First-principles data

DFT-PBEsol gives Ca2Ni3CuSiGe (P3m1, trigonal) (m/n superlattice, m = 1, n = 1) a density of states N(E) averaged over approximately EF ± 0.4 eV of 0.507 states/eV per atom, a VRH shear modulus G of 43.90 GPa, an isotropic Young's modulus in the Voigt–Reuss–Hill (VRH) scheme of 111.6 GPa, an elastic tensor component C11 of 216.6 GPa, an elastic tensor component C12 of 74.62 GPa and an elastic tensor component C13 of 24.05 GPa.
r2SCAN+SOC predicts that Pd6SeS (Amm2, orthorhombic) (m/n superlattice, m = 1, n = 1) has a density of states N(E) averaged over approximately EF ± 0.4 eV of 0.511 states/eV per atom.
mBEEF gives BaAuGa (Pnma, orthorhombic) a density of states N(E) averaged over approximately EF ± 0.4 eV of 0.481 states/eV per atom.
r2SCAN+D3(BJ) gives palladium ditelluride (P-3m1, trigonal) a density of states N(E) averaged over approximately EF ± 0.4 eV of 0.470 states/eV per atom, a VRH shear modulus G of 28.55 GPa, an isotropic Young's modulus in the Voigt–Reuss–Hill (VRH) scheme of 74.43 GPa, an elastic tensor component C11 of 127.7 GPa, an elastic tensor component C12 of 49.86 GPa and an elastic tensor component C13 of 41.15 GPa.
revTPSS predicts that CdTeSe2 (C2/m, monoclinic) has a density of states N(E) averaged over approximately EF ± 0.4 eV of 0.160 states/eV per atom.
hybrid DFT (HSE06) gives Ta6WIr5 (Cmmm, orthorhombic) a density of states N(E) averaged over approximately EF ± 0.4 eV of 0.662 states/eV per atom.
DFT (r2SCAN) predicts that Cr4AsP (P4/nmm) (2 + 2 superlattice) (remark: not the ground state) has a density of states N(E) averaged over approximately EF ± 0.4 eV of 0.596 states/eV per atom, a spin polarization around the Fermi energy of -5.49 % and a maximum site-projected spin moment of 3.428 μB.
DFT (r2SCAN) predicts that Hf2Zr2CuZnGa2 (R-3m, rhombohedral) (m/n superlattice, m = 2, n = 2) has a density of states N(E) averaged over approximately EF ± 0.4 eV of 0.588 states/eV per atom.
r2SCAN+rVV10 gives V6RhGa (Pm-3) a density of states N(E) averaged over approximately EF ± 0.4 eV of 1.014 states/eV per atom.
DFT-PBEsol predicts that Ti3Ag (Pm-3n, cubic) has a density of states N(E) averaged over approximately EF ± 0.4 eV of 1.249 states/eV per atom.
DFT-PBEsol gives Sc6AsPS4 (Pmmn) (2 + 2 superlattice) a density of states N(E) averaged over approximately EF ± 0.4 eV of 0.421 states/eV per atom.
DFT (LDA) predicts that Cu3In (Pm-3m, cubic) has a density of states N(E) averaged over approximately EF ± 0.4 eV of 0.292 states/eV per atom.
hybrid DFT (HSE06) gives Zr2ZnN (Cmcm, orthorhombic) a density of states N(E) averaged over approximately EF ± 0.4 eV of 0.356 states/eV per atom.
DFT (r2SCAN) predicts that Cu2SnSb (P-6m2) has a density of states N(E) averaged over approximately EF ± 0.4 eV of 0.355 states/eV per atom.
DFT-PBEsol gives InGa3N2As2 (P-4m2, tetragonal) a density of states N(E) averaged over approximately EF ± 0.4 eV of 0.088 states/eV per atom.
DFT (r2SCAN) predicts that Mn (Im-3m) has a density of states N(E) averaged over approximately EF ± 0.4 eV of 1.851 states/eV per atom.
hybrid DFT (HSE06) predicts that Ga2PSb (C2/m, monoclinic) has a density of states N(E) averaged over approximately EF ± 0.4 eV of 0.341 states/eV per atom.
DFT (LDA) gives Ni3HgAlGa (Pmmm) (1 + 1 superlattice) a density of states N(E) averaged over approximately EF ± 0.4 eV of 0.476 states/eV per atom.
HSE12 gives TiNiPt2Ga2 (Amm2) a density of states N(E) averaged over approximately EF ± 0.4 eV of 0.444 states/eV per atom.
HSE03 predicts that MoPdPt (Cmmm, orthorhombic) (m/n superlattice, m = 1, n = 1) has a density of states N(E) averaged over approximately EF ± 0.4 eV of 0.608 states/eV per atom.
OFR2 predicts that Ag2SnP2 (P-3m1, trigonal) has a density of states N(E) averaged over approximately EF ± 0.4 eV of 0.395 states/eV per atom.
MS-PBEl gives OsCoSn4 (I422) a density of states N(E) averaged over approximately EF ± 0.4 eV of 0.586 states/eV per atom.
DFT (r2SCAN) gives LaCoGeP (P4/nmm, tetragonal) a density of states N(E) averaged over approximately EF ± 0.4 eV of 0.558 states/eV per atom.
DFT-PBEsol gives Gd2Ni2SnGe (P-6m2, hexagonal) (m/n superlattice, m = 1, n = 1) a density of states N(E) averaged over approximately EF ± 0.4 eV of 0.719 states/eV per atom, a spin polarization around the Fermi energy of -4.12 % and a maximum site-projected spin moment of 6.788 μB.
DFT-PBEsol gives monteponite (cadmium oxide) a density of states N(E) averaged over approximately EF ± 0.4 eV of 0.295 states/eV per atom.
DFT (r2SCAN) predicts that rock-salt gallium telluride has a density of states N(E) averaged over approximately EF ± 0.4 eV of 0.398 states/eV per atom.
DFT-PBEsol predicts that Mo2NiPt (P2/m, monoclinic) (m/n superlattice, m = 2, n = 2) has a density of states N(E) averaged over approximately EF ± 0.4 eV of 0.768 states/eV per atom, a VRH shear modulus G of 113.7 GPa, an isotropic Young's modulus in the Voigt–Reuss–Hill (VRH) scheme of 300.8 GPa, a Voigt-Reuss-Hill Poisson ratio ν_VRH of 0.323, a polycrystalline longitudinal sound velocity of 5.713 km/s and a transverse sound velocity vt of the polycrystalline aggregate of 2.922 km/s.
DFT (r2SCAN) gives ErIrSi3 (I4mm, tetragonal) a density of states N(E) averaged over approximately EF ± 0.4 eV of 0.740 states/eV per atom, a spin polarization around the Fermi energy of -66.17 % and a maximum site-projected spin moment of 2.566 μB.
r2SCAN+rVV10 gives Zr3Pb (P63/mmc, hexagonal) a density of states N(E) averaged over approximately EF ± 0.4 eV of 0.917 states/eV per atom.
AM05 gives Ir4In3Pb3 (P2/c, monoclinic) (m/n superlattice, m = 2, n = 2) a density of states N(E) averaged over approximately EF ± 0.4 eV of 0.464 states/eV per atom.
MS1 predicts that TiWSi2O8 (Pmm2, orthorhombic) (m/n superlattice, m = 2, n = 2) has a density of states N(E) averaged over approximately EF ± 0.4 eV of 0.245 states/eV per atom, a spin polarization around the Fermi energy of 34.23 % and a maximum site-projected spin moment of 0.619 μB.
DFT-PBEsol gives FePtCo2Mn4Pd4 (P1, triclinic) (m/n superlattice, m = 4, n = 4) (remark: doubtful) a density of states N(E) averaged over approximately EF ± 0.4 eV of 1.160 states/eV per atom, a spin polarization around the Fermi energy of -10.45 % and a maximum site-projected spin moment of 3.143 μB.